Calculations on Li2AuGa [F-43m] (averaged over orientations, single crystal with fully diffuse surfaces) with r2SCAN + spin-orbit coupling + a Boltzmann size-effect model (remark: not checked against measurements; its bulk resistivity comes from a calculation that missed its lab check) yield a resistivity of a 5 nm wide square wire at 295 K of 26.6 uOhm cm, a resistivity of a 10 nm wide square wire at 295 K of 17.6 uOhm cm, a resistivity of a 20 nm wide square wire at 295 K of 13.1 uOhm cm and a resistivity of a 50 nm wide square wire at 295 K of 10.5 uOhm cm.
With rev-vdW-DF2, we obtain for *NH3 → *NH2 + *H over Ir(111) a N-H separation at the saddle point for the dissociating bond of 1.66 angstrom, a TS imaginary mode frequency with a frozen slab (absolute value) of 828 1/cm, a net atomic Bader charges summed over the adsorbate in the transition state of -0.08 e and a ΔE_ZPE‡ for the forward reaction of -0.24 eV.